monoclinic hafnium(IV) oxide, oxygen–sulfur defect pair (O_i–S_O), charge -2, on the O site with 3 Hf at 2.04 to 2.14 Å
functional: DFT (r2SCAN)
remark: such values missed their lab check, which had only other elements; the frozen core may make Hf's shifts 10 to 20% too large
Hf 4f binding energy shift relative to defect-free bulk in the initial-state approximation (single atom 1.9 Å from the defect centre): -0.58 eV
Hf 4f binding energy shift relative to defect-free bulk in the initial-state approximation (single atom 2.0 Å from the defect centre): -0.38 eV
Hf 4f binding energy shift relative to defect-free bulk in the initial-state approximation (single atom 2.5 Å from the defect centre): -0.34 eV
Hf 4f binding energy shift relative to defect-free bulk in the initial-state approximation (single atom 3.3 Å from the defect centre): -0.19 eV
Hf 4f binding energy shift relative to defect-free bulk in the initial-state approximation (single atom 3.7 Å from the defect centre): -0.28 eV